hexagonal Ti4Al3 (space group P6/mmm, no. 191); DFT (PBEsol); DOS within ~0.2 eV of EF 0.592 states/eV per atom; arithmetic mean of the Voigt and Reuss shear moduli 97.72 GPa; Young's modulus E in the Hill approximation 231.6 GPa; elastic stiffness c11 265.7 GPa; elastic stiffness c12 45.14 GPa; elastic stiffness c13 61.19 GPa
rhombohedral MgHfN2 (space group R-3m, no. 166), in the unit cell of MgTiN2; r²SCANh; calculated direct band gap 3.001 eV
trigonal MgTlO6I (space group P312, no. 149); MACE-MPA-0 (machine-learned potential); heat of formation -1.15 eV per atom
tetragonal BaMgAsBr (space group P4/nmm, no. 129), under biaxial strain of -2% in the (110) plane; r2SCAN meta-GGA; strain energy 5.676 meV atom⁻¹; ⟨σ∥⟩ (tension positive) -1.593 GPa
tetragonal MgAuP (space group P4/nmm, no. 129); r2SCAN meta-GGA; heat of formation -0.26 eV per atom
RbMgAuSe2 (space group Cmme); r2SCAN meta-GGA; ρ_calc 5.402 g/cm^3; mean nearest-neighbour (NN) spacing 2.694 angstrom; lattice parameter a 6.531 angstrom; cell length b 14.35 angstrom; lattice parameter c 6.097 angstrom; average of the 3 shortest interatomic distances from the Se site 2.555 angstrom
tetragonal MgZn8 (space group I4/mmm, no. 139); PET-OMat-S (machine-learned potential); elastic stiffness c44 6.09 GPa; Voigt-Reuss-Hill Poisson ratio ν_VRH 0.437
trigonal Hf2Ru (space group P-3m1, no. 164); HSE06 hybrid DFT; DOS within ~0.2 eV of EF 0.975 states/eV per atom
AgAl7 (space group C2/m); DFT (PBEsol); atomic volume 16.2 Å3/atom
tetragonal scheelite BiVO4; DFT-LDA; softest optical mode frequency at q = 0 (negative if unstable) 76.04 cm⁻¹
rhombohedral InGa4P2Sb3 (space group R3m, no. 160); DFT-LDA; DOS within ~0.2 eV of EF 0.036 states/eV per atom
monoclinic LiAg2Sc3O6 (space group C2/m, no. 12); AM05 (remark: doubtful); directionally averaged hole effective mass (harmonic mean) 2.485 m0